First-principles data

With RPBE//rev-vdW-DF2, we obtain for an adlayer of SiH3 on Mo(110) (1.12 nm² cell) a mean reaction energy per adsorbate for forming the adlayer from SiH4(g) and H2(g), at 0.9 nm⁻² of -1.59 eV, a mean reaction energy per adsorbate for forming the adlayer from SiH4(g) and H2(g), at 1.8 nm⁻² of -1.68 eV and a mean reaction energy per adsorbate for forming the adlayer from SiH4(g) and H2(g), at 2.7 nm⁻² of -1.62 eV. Calculations on the N(CH3)2(ads) layer on TiSi2(131) (C54 phase, Si/Ti-term., a < b < c) (slab area 1.11 × 10⁻¹⁴ cm² per cell) with r2SCAN+rVV10//rev-vdW-DF2 (remark: not checked against measurements; the surface itself rearranges; a forced packing, past saturation) yield a coverage-dependent average formation energy per adsorbate, θ = 7.2 nm⁻², relative to CH4, NH3 and H2 in the gas phase of 2.41 eV. Calculations on a layer of N,N'-dimethylacetamidinate adsorbed on Ru(10-11) (0.93 nm² cell, Me-amd: N,N'-dimethylacetamidinate) with r2SCAN+rVV10//rev-vdW-DF2 (remark: not checked against measurements; a forced packing, past saturation) yield a coverage-dependent average formation energy per adsorbate, θ = 4.3 nm⁻², relative to CH4, NH3 and H2 in the gas phase of 3.85 eV. With r2SCAN+rVV10//rev-vdW-DF2, we obtain for SiF/Rh(111) (slab area 1.01 × 10⁻¹⁴ cm² per cell) (remark: at best metastable in rev-vdW-DF2; lies above a mixture of thinner and denser layers in rev-vdW-DF2; the slab's lower magnetic state isn't used) a coverage-dependent average formation energy per adsorbate, θ = 13.9 nm⁻², relative to HF, SiH4 and H2 in the gas phase of -2.37 eV. With optB88-vdW//rev-vdW-DF2, we obtain for an adlayer of atomic Si on Mo/Si-terminated tetragonal MoSi2(110) (1.25 nm² cell) (remark: not checked against measurements; at best metastable in rev-vdW-DF2) a mean reaction energy per adsorbate for forming the adlayer from SiH4(g) and H2(g), at 15.2 nm⁻² of -0.19 eV, a mean reaction energy per adsorbate for forming the adlayer from SiH4(g) and H2(g), at 16.0 nm⁻² of -0.13 eV and a mean reaction energy per adsorbate for forming the adlayer from SiH4(g) and H2(g), at 16.8 nm⁻² of -0.04 eV. Calculations on an adlayer of hfac on Cu(111) (1.41 nm² cell, hfac: hexafluoroacetylacetonate) with optB88-vdW//rev-vdW-DF2 (remark: not checked against measurements) yield an E_form per adsorbate (average), coverage 0.7 nm⁻², gas-phase references H2O, CH4, HF and H2 of 8.95 eV, an E_form per adsorbate (average), coverage 2.1 nm⁻², gas-phase references H2O, CH4, HF and H2 of 8.66 eV, an E_form per adsorbate (average), coverage 2.8 nm⁻², gas-phase references H2O, CH4, HF and H2 of 8.70 eV and an E_form per adsorbate (average), coverage 3.5 nm⁻², gas-phase references H2O, CH4, HF and H2 of 9.07 eV. Calculations on an acetylacetonate adlayer on the Al/Rh-terminated RhAl(110) slab (1.77 nm² cell, acac: acetylacetonate) with rev-vdW-DF2 (remark: not checked against measurements) yield a coverage-dependent average formation energy per adsorbate, θ = 4.0 nm⁻², relative to CH4, H2O and H2 in the gas phase of 4.52 eV and a coverage-dependent average formation energy per adsorbate, θ = 4.5 nm⁻², relative to CH4, H2O and H2 in the gas phase of 4.62 eV. Calculations on atomic B adlayer on Ir(111) (slab area 1.03 × 10⁻¹⁴ cm² per cell) with RPBE//rev-vdW-DF2 yield a mean reaction energy per adsorbate for forming the adlayer from BH3(g) and H2(g), at 1.0 nm⁻² of -1.15 eV, a mean reaction energy per adsorbate for forming the adlayer from BH3(g) and H2(g), at 3.9 nm⁻² of -1.07 eV, a mean reaction energy per adsorbate for forming the adlayer from BH3(g) and H2(g), at 7.8 nm⁻² of -1.00 eV, a mean reaction energy per adsorbate for forming the adlayer from BH3(g) and H2(g), at 9.7 nm⁻² of -0.98 eV, a mean reaction energy per adsorbate for forming the adlayer from BH3(g) and H2(g), at 11.6 nm⁻² of -0.99 eV and a mean reaction energy per adsorbate for forming the adlayer from BH3(g) and H2(g), at 23.3 nm⁻² of -0.89 eV. With r2SCAN+rVV10//rev-vdW-DF2, we obtain for atomic Cl adlayer on Al/Sc-terminated Al3Sc(111) (slab area 1.16 × 10⁻¹⁴ cm² per cell) (remark: not checked against measurements; the surface itself rearranges) an adlayer formation energy per adsorbate at 11.2/nm², with gas-phase Cl2 as the reference state of -2.29 eV. Calculations on a Cp adlayer on Si-terminated CoSi2(111) (slab area 1.49 × 10⁻¹⁴ cm² per cell) with optB88-vdW//rev-vdW-DF2 (remark: not checked against measurements) yield a mean reaction energy per adsorbate for forming the adlayer from CH4(g) and H2(g), at 0.7 nm⁻² of 5.44 eV, a mean reaction energy per adsorbate for forming the adlayer from CH4(g) and H2(g), at 1.3 nm⁻² of 5.49 eV, a mean reaction energy per adsorbate for forming the adlayer from CH4(g) and H2(g), at 2.0 nm⁻² of 5.50 eV, a mean reaction energy per adsorbate for forming the adlayer from CH4(g) and H2(g), at 2.7 nm⁻² of 5.54 eV, a mean reaction energy per adsorbate for forming the adlayer from CH4(g) and H2(g), at 4.0 nm⁻² of 5.77 eV and a mean reaction energy per adsorbate for forming the adlayer from CH4(g) and H2(g), at 4.7 nm⁻² of 5.86 eV. With optB88-vdW//rev-vdW-DF2, we obtain for a layer of adsorbed CN on aluminum-terminated Al3Ti (110) (slab area 1.4 × 10⁻¹⁴ cm² per cell) (remark: not checked against measurements; the surface itself rearranges; at best metastable in rev-vdW-DF2; may be far too high, as forms that rebuild the surface were set aside) a coverage-dependent average formation energy per adsorbate, θ = 10.0 nm⁻², relative to CH4, NH3 and H2 in the gas phase of 1.97 eV. Calculations on an adlayer of EtCp on Al/Ni-terminated NiAl(110) (1.64 nm² cell) with optB88-vdW//rev-vdW-DF2 (remark: not checked against measurements; lies above a mixture of thinner and denser layers in rev-vdW-DF2) yield a mean reaction energy per adsorbate for forming the adlayer from CH4(g) and H2(g), at 3.0 nm⁻² of 6.67 eV. Calculations on SiH-covered Co/Si-terminated CoSi(100) (slab area 1.17 × 10⁻¹⁴ cm² per cell) with RPBE//rev-vdW-DF2 (remark: not checked against measurements; the surface itself rearranges) yield a mean reaction energy per adsorbate for forming the adlayer from SiH4(g) and H2(g), at 13.7 nm⁻² of -0.06 eV and a mean reaction energy per adsorbate for forming the adlayer from SiH4(g) and H2(g), at 14.5 nm⁻² of 0.01 eV.